With r²SCAN+rVV10, we obtain for NiV<sub>3</sub>Sb<sub>5</sub> in C2/m an energy of formation of -0.19 eV per atom.
Calculations on NiY<sub>3</sub>BS<sub>7</sub> in P6<sub>3</sub> with r²SCAN, with HSE06's ε∞ yield a highest vibration at Γ, with the longitudinal shift of 634 cm⁻¹.
Calculations on Ni<sub>3</sub>ZnS<sub>4</sub> in P3m1 with r²SCAN+rVV10 yield a net moment of 0.00 μB per atom.
Calculations on Bi<sub>3</sub>Mg<sub>6</sub>As in Ia-3 with r2SCAN yield a density of 4.83 g/cm³, an energy above competing phases of 25 meV/atom and a cohesive energy of 2.41 eV/atom.
Calculations on a (1 1 0)-oriented Tc<sub>3</sub>Re surface in Pm-3n with PBEsol yield a surface energy of 3.25 J/m².
Calculations on Bi4OTe3IF3 in P3m1 with r²SCAN+rVV10 yield a volume of 24.7 Å³ per atom.
With r2SCAN, we obtain for RhYSb in P6<sub>3</sub>mc a density of 8.05 g/cm³, an energy above competing phases of 51 meV/atom, a cohesive energy of 5.10 eV/atom and a states at Fermi level of 0.63 per eV per atom.
Calculations on In<sub>3</sub>CaGe<sub>4</sub> in P2/c with r2SCAN yield a volume of 24.7 Å³ per atom.
With r2SCAN, we obtain for ScMn<sub>2</sub>BiSrO<sub>3</sub> in I4mm a largest atomic moment of 3.99 μB, a magnetisation of 0.00 T and a lead of parallel spins over the best other order of -150 meV per magnetic atom.
Calculations on Hf<sub>3</sub>Al<sub>2</sub>N<sub>5</sub> in P3m1 with r2SCAN yield an energy of formation of -1.78 eV per atom.
With r²SCAN+rVV10, we obtain for BiPtAlSe₄ in No. 6 a volume of 23.1 Å³ per atom.
Calculations on Re<sub>2</sub>IrRhCu<sub>2</sub>S<sub>8</sub> in I-4 with HSE06 yield a volume of 16.6 Å³ per atom.